{"compound": "InIr2O6", "space_group": "Cmmm, #65", "system": "(0 1 0) facet", "method": "r2SCAN", "work function Φ [eV]": 6.2}